Compound & Space group & Case & Theory & Remark & Result \\
\hline
CTe2 & Pbcn & +1.2% biaxial strain in the (001) plane & rVV10 & - & directionally averaged hole effective mass (harmonic mean) 0.415 mₑ; total energy per atom referenced to zero strain 0.517 meV per atom; average in-plane normal stress (+ tensile, − compressive) 0.201 GPa \\
orthorhombic C4H10N2O2 & Pnma, No. 62 & +1.6% biaxial strain in the (100) plane, other dimensions held & PBEsol+D3(BJ) & - & directionally averaged hole effective mass (harmonic mean) 3.288 mₑ \\
triclinic C26H26S2 & P-1, No. 2 & at 1 GPa & r²SCAN+D3(BJ) & doubtful: two programs disagree under rVV10 & directionally averaged hole effective mass (harmonic mean) 1.611 mₑ \\
triclinic C6Al2Cl10N2Se4 & P-1, No. 2 & - & HSE06+D3(BJ) & doubtful & directionally averaged hole effective mass (harmonic mean) 4.020 mₑ \\